Computed values

Q: What does r²SCAN give for N4Sc3Ti (Cmmm)?
A: The bulk modulus B is 234 GPa.

Task: estimate the r²SCAN result for Er4GaNa3O32Pd24 (Im-3) (remark: 4f moments left out).
Answer: net magnetization 0.0 μB/atom

Q: What does HSE06 give for Li2Si2O5 (P2/c)?
A: The theoretical smallest valence-to-conduction band separation at the same k-point is 7.36 eV.

Task: estimate the r2SCAN+rVV10 result for BiLi3Mg2O6 (C2/m).
Answer: bulk modulus B 107 GPa

Task: estimate the r2SCAN+rVV10 result for Ba6CsO18Ru4Ti (P-3m1).
Answer: heat of formation -2.3 eV per atom

Q: What does r2SCAN+U give for CaFeMnO4 (P-6)?
A: The cell volume per atom is 11 Å³ per atom.

Task: estimate the r²SCAN result for Hf16Mg15N32Os(001) surface (P-4m2).
Answer: γ_surf 1.4 J/m^2

Task: estimate the PBEsol result for IrW (P2/m).
Answer: ρ_calc 21.07 g/cc, decomposition energy (negative if stable) 138 meV/atom and total density of states (TDOS) at E_F 0.59 per eV per atom

Q: What does r²SCAN give for AuCu11La12O36 (P-1)?
A: The heat of formation is -2.2 eV per atom.

Task: estimate the r²SCAN result for the (11-2) surface of La3InO6 (P21/c).
Answer: γ_surf 0.9 J/m^2

Q: What does r²SCAN give for La2Pd (Fd-3m)?
A: The bulk modulus B is 47 GPa.

Task: estimate the r2SCAN+rVV10 result for the (20-21) surface of BaMn2Bi2 (P-3m1) (remark: may be polar).
Answer: γ_surf 0.8 J/m^2

Task: estimate the r²SCAN result for La32O31Se8S16F (Pmm2).
Answer: ρ_calc 5.61 g/cc, decomposition energy (negative if stable) 15 meV/atom and crystal binding energy relative to isolated atoms 6.36 eV per atom

Task: estimate the r²SCAN result for Au2Nb3PdPt6 (Cm).
Answer: heat of formation -0.6 eV per atom

Q: What does r2SCAN+rVV10 give for CdCs2Se2(100) surface (Ibam)?
A: The γ_surf is 0.3 J/m^2.

Task: estimate the r2SCAN+U result for Cr5O12(100) surface (Pbcn) (on: cation).
Answer: H2O adsorption energy at a metal or metalloid cation site -1.17 eV, NH3 adsorption energy at a metal or metalloid cation site -1.69 eV and ΔΔE_ads(H2O − NH3) at a metal/metalloid ion site 0.52 eV